Crystal	Space group	System	experiment	Functional	Remark	Result
H4MgMnO4	-	atomically thin sheet	-	DFT (PBEsol)	not the ground state	mean in-plane Young's modulus of the sheet 54.17 N/m; largest spin moment on one atom 4.120 μB
Pb6S5Se	C2/m, monoclinic	-	-	DFT (PBE)	-	elastic Debye temperature 222.0 K
fluorite calcium fluoride	-	-	static permittivity 6.64 (303 K)	DFT (PBEsol)	-	static permittivity 8.0
Hf4ZrSe10	C2/m, monoclinic	atomically thin sheet, 1L nanosheet	-	r2SCAN+D3(BJ)	-	hole mass (harmonic mean over directions) 0.199 m_e